We ran r2SCAN+rVV10 on Ga6LiSi (Imma) and found that its magnetization M is 0.0 Bohr magnetons per atom.

We ran r2SCAN on Al3Hf3C5 (P63/mmc) and found that its magnetization M is 0.0 Bohr magnetons per atom.

When AgPt2Ba2 (Immm) is calculated with r2SCAN with the coupling to phonons, the r2SCAN Sommerfeld coefficient is 4.87 mJ/(mol K²).

We ran r2SCAN+U on Cu2Sr2O5 (Pnma) and found that its G is 29 GPa and its elastic modulus is 78 GPa.

When a (110) slab of OsRu3Si4 (Im-3m) is calculated with r2SCAN, the surface formation energy is 1.7 J/m^2.

When Ti2SrO5 (Pmmn) is calculated with r2SCAN, the ρ_calc is 3.99 g/cc, the energy relative to competing phases is 17 meV/atom and the cohesive energy (E_coh) is 6.56 eV per atom.

When Nb2YN4 (Cmcm) is calculated with r2SCAN, the E_form is -1.5 eV per atom.

We ran r2SCAN+U on NiCr2O7 (nickel dichromate) (P21/c) (remark: the magnetic order is undecided) and found that its highest magnetic moment on any atom is 1.68 Bohr magnetons, its magnetic polarization J is 0.16 T and its energy gain of the FM state over the most stable alternative spin configuration is 0.0 meV per magnetic atom.

We ran HSE06+D3 on MoP2S2 (P3m1) and found that its calculated direct band gap is 2.13 eV, its ρ_calc is 4.18 g/cc and its energy relative to competing phases is 52 meV/atom.

We ran r2SCAN+rVV10 on PtCs2Se16 (P-4b2) and found that its atomic volume is 30 Å³ per atom.

When Sc2GaAl5 (I4mm) is calculated with r2SCAN, the ρ(300 K) for 8 nm × 8 nm wire (r2SCAN, SOC-corrected where applicable) is 27.2 μΩ·cm, the Drude relaxation time at 300 K (r2SCAN, with any spin-orbit correction) is 14.1 fs, the ρ_ph(77 K) from Ziman's resistivity formula is 1.52 μΩ·cm, the ħω_p (r2SCAN, incl. any SOC correction) is 5.00 eV, the temperature coefficient of the phonon-limited resistivity at 300 K (r2SCAN, with any spin-orbit correction) is 0.390 % per K and the resistivity anisotropy ρ_max/ρ_min (r2SCAN, with any spin-orbit correction) is 1.29.

We ran r2SCAN on GaZn3Y4 (R-3m) and found that its atomic volume is 23 Å³ per atom.